First-principles data

a-InGaZnO4, Ga atom (bonded to 5 O; 3.64 Å from the defect) at interstitial H (charge +1; as a hydroxyl; nearest metals Ga at 2.6 Å, In at 2.6 Å, Zn at 2.6 Å, Zn at 2.9 Å and Ga at 3.2 Å) by r²SCAN (remark: not checked against measurements; a learned potential made the glass; includes a lasting rearrangement of the glass; without the cell's charged background, about 0.2 eV higher per unit of positive charge; with the core hole its sign may differ) -> initial-state Ga 1s binding energy relative to the average for gallium in the defect-free film -0.23 eV, change in the atom's initial-state Ga 1s binding energy on introducing the defect -0.14 eV